Simulation summary

Crystal & Symmetry & Method & Remark & Lowest zone-center optical phonon frequency (negative if imaginary) [1/cm] \\
\hline
BiCoLa₃ & I4/mcm & MACE-MPA-0 (machine-learned potential) & doubtful & 49.59 \\
Ti2Cr2C3 & R-3m & r²SCAN & - & 59.59 \\
Br₅InK₄ & I4/m & PBEsol & - & 15.12 \\
AgCo₃Ni₂ & P6̄m2 & r²SCAN & - & 48.96 \\
B4NP2As & Cm & PBEsol & - & 130.2 \\
IrPS₃Se & C2/m & rVV10 & - & 88.26 \\
C₄HfMoZr₂ & R3m & PBEsol & - & 103.9 \\
Mn₂NbZr & P4/mmm & PBEsol & - & 110.1 \\